First-principles data

Within r²SCAN+rVV10, a surface O atom (bonded to 2 Al, and to Si of the adsorbate; level with the adsorbate-free surface's top heavy atom; one of 2 alike) beside the adsorbed product of the step O-H* + O-SiCl3* → (O)2SiCl2* + HCl (earlier: SiCl4 binds at O-H and loses Cl as HCl) on hydroxylated α-Al2O3(0001) termination with 15.3 μ-OH/nm² (at a coverage of 0.73/nm²) (remark: the product may have lower forms) is found to have a shortest O–Al bond length of 1.83 Å, a distance from O to its farthest bonded Al neighbor of 2.08 Å and an O(surface)-Si(adsorbate) bond distance of 1.63 Å. Within r2SCAN meta-GGA, dissolved W in Si2Zr in Cmcm (chemical-potential range limited by precipitation of the pure elements or by vacancies forming spontaneously, without other compounds as competing phases) (remark: not checked against measurements) is found to have an activation energy for interstitial diffusion at equilibrium under Zr-rich conditions, referenced to the most stable site of 3.70 eV and an activation energy for interstitial diffusion at equilibrium under Si-rich conditions, referenced to the most stable site of 4.30 eV. An O atom (bonded to 2 In, 1 Ga and 1 Zn; 3.52 Å from the defect) at an O vacancy with one H 2.6 Å away (charge -1; as H on metal; the missing O was bonded to 3 In and 1 Zn; the metals nearest to the vacant site are Ga at 1.7 Å, In at 1.7 Å, In at 2.5 Å, In at 2.9 Å and Zn at 3.2 Å) in amorphous InGaZnO_x (In/Ga/Zn molar ratio 4/1/1) was studied in LAK on r²SCAN geometries (remark: such values missed their lab check; a learned potential made the glass; metals trap two of the electrons, and in HSE06 such forms are almost never as stable as charge +1), where its ¹⁷O NMR quadrupolar coupling parameter C_Q equals -2.08 MHz. Within LAK on r²SCAN geometries, an In atom (bonded to 6 O; 3.57 Å from the defect) at interstitial H (charge -1; as H on metal; nearest metals In at 1.9 Å, In at 2.0 Å, Zn at 2.5 Å, Zn at 2.8 Å and In at 3.0 Å) in a-In-Zn-O (cation ratio In:Zn = 2:1) (remark: such values missed their lab check, which had only other elements; a learned potential made the glass; usually not the lowest form at this charge) is found to have a QCC C_Q for In-115 of 156 MHz. INT2 for In–P cleavage by HF in the InP cluster model In(OH)2(H2O)-PH2 in aqueous solution (1 further explicit water, etchant at 1 mol/L, a path on which the metal first binds the new group; at this point: with the bond whole and a new group other than water on the metal) was studied in B3LYP-D4/C-PCM, where its In–P_LG distance (LG: leaving group) equals 2.771 Å, its new-bond length d(In–F) equals 2.097 Å and its angle between the newly bound group and the leaving group at the reaction center equals 93 degrees. Within r²SCAN molecular dynamics, the recoil ejection of SiBr3(SiH) from the surface of initially clean asymmetric-dimer Si(100)-p(2×2) with HBr added to a coverage of 6.8 × 10¹⁴ cm⁻² (1.18 nm² cell, 0 K, one simulation of a 7.341 eV kick along the outward normal to the whole SiBr3(SiH) unit, which is anchored by 2 Si-Si bonds and whose Si sits 3.10 Å below the top atom) is found to have a force on the SiBr3(SiH) group directed back towards the surface at 453.15 fs of 0.07 eV/Å and a force on the SiBr3(SiH) group directed back towards the surface at 614.63 fs of 0.07 eV/Å. P diffusion into the W(110) surface (1.8 P atoms/nm², from the most stable surface site to the most stable site 2.15–4.3 Å below the surface) was studied in r²SCAN+rVV10 + harmonic transition-state theory on rescaled rev-vdW-DF2 geometries and vibrations (remark: not checked against measurements; the saddle leads to a state with a displaced host atom), where its common logarithm of the first-order rate constant (s⁻¹) at 200 °C equals -83.7, its common logarithm of the first-order rate constant (s⁻¹) at 300 °C equals -66.9 and its common logarithm of the first-order rate constant (s⁻¹) at 400 °C equals -55.2. Within r2SCAN meta-GGA, a Ge dangling bond (backed by two Ge and one Si) with N in place of the Ge near the interface of SiO2 on relaxed Si0.25Ge0.75(001) (0.5 Å into the Si0.25Ge0.75 from interface 2) (remark: one site in one model; not checked against measurements) is found to have a passivation reaction energy (negative if exothermic) exchanging atoms with N2 molecules and Ge (Fermi level at mid-gap of Si0.25Ge0.75) of 0.53 eV. Within HSE06 on r²SCAN+rVV10 geometries, polar orthorhombic (Pca21) Hf0.5Zr0.5O2 with Sr on 3.12% of the cation sites and compensating vacancies on 1.56% of the O sites ((001) film at +1% biaxial strain, one quasi-random Zr16Hf15SrO63 cell, uniform polarization reversal with the polar and spacer layers swapping roles) is found to have a theoretical band gap (at the transition state) of 5.06 eV. The etch step (*Si)3CH + O(g) → (*Si)3C• + OH(g) (O• taking H) on 4H-SiC(000-1) with every top-layer C atom bearing a single H (0.98 nm² supercell) was studied in HSE06-D3(BJ)//r²SCAN+rVV10 (remark: not checked against measurements; on the hexagonally stacked one of this polytype's two terraces; the gas has taken charge in one state, which semilocal DFT tends to put too low), where its initial-state adsorption energy E_ads (negative values indicate binding) equals -0.11 eV. Within G0W0 from r²SCAN + r²SCAN+rVV10 relaxation energies, I_Sb in cubic AlSb (remark: spin-orbit coupling matters here, and is left out; not converged with the cell's size; not checked against measurements) is found to have a (2+/0) thermodynamic transition level above the valence band edge of 1.26 eV. An F atom (in C4F2; bonded to C; F-C 1.38 Å) of reacted hexafluorobutadiene (split into 4 × F (on Ta) and C4F2 (on Ta)) on pristine Ta(110) (at a coverage of 0.81/nm²) was studied in PBEsol ΔSCF on r²SCAN+rVV10 geometries (remark: not checked against measurements; other products may be lower), where its EB(F 1s) plus adsorbate-free surface work function, minus EB of F bonded to C in gaseous C4F6 (F–C 1.31 Å) equals -4.56 eV. adsorbed SiHCl3 → adsorbed SiCl3 + adsorbed H on Ni/Si-terminated NiSi(111) bearing 1.9 acac ligands per nm² (1.54 nm² cell, acac: acetylacetonate) was studied in r²SCAN+rVV10//rev-vdW-DF2 (remark: the same calculation in rev-vdW-DF2 missed its lab check on clean surfaces' barriers), where its forward barrier Ea,fwd, referenced to the adsorbed reactant equals 0.39 eV and its transition-state energy relative to the gas-phase reactant equals -0.12 eV. Cd_Sn in rutile O2Sn (charge -1, spin 1/2, about C2h symmetry, nucleus: Sn with 6 O at 2.04 to 2.07 Å, 2.04 Å from the atom with the most spin, mean of 2 alike) was studied in HSE06 hybrid DFT (remark: the isotropic part lacks core polarization), where its ¹¹⁹Sn isotropic hyperfine parameter equals 149 MHz and its axial component b of the tin-119 hyperfine tensor (A∥ = A_iso + 2b) equals -2.28 MHz. A Ga atom (bonded to 4 O; to 5 O without the defect; 3.48 Å from the defect) at interstitial H (charge -1; as H on metal; nearest metals Ga at 1.5 Å, Zn at 2.3 Å, Ga at 3.1 Å, Ga at 3.2 Å and Ga at 3.2 Å) in amorphous InGaZnO_x (In/Ga/Zn molar ratio 1/2/1) was studied in r2SCAN meta-GGA (remark: not checked against measurements; a learned potential made the glass; usually not the lowest form at this charge; without the cell's charged background, about 0.2 eV higher per unit of positive charge; with the core hole its sign may differ), where its Ga 1s binding energy shift in the initial-state approximation, relative to the Ga mean in the pristine film equals 0.07 eV and its change in the atom's initial-state Ga 1s binding energy on introducing the defect equals 0.22 eV. Within harmonic transition-state theory on rev-vdW-DF2, the elementary step cyclo[C(CH3)(SiI3)CHCHCHCH]* → (MeCp)* + SiI3* on Si-terminated (210) HfSi in the b < c < a axis convention (remark: this method missed its lab check on barriers; an adsorbate has partly split; it probably has a faster way to split; further bonds break past the saddle) is found to have a log10 of the forward rate constant in s⁻¹ at 200 °C of 8.2, a log10 of the forward rate constant in s⁻¹ at 300 °C of 9.2, a log10 of the forward rate constant in s⁻¹ at 400 °C of 9.9 and a log10 kb (s⁻¹ per site, unit coverages) at 300 °C of -6.8.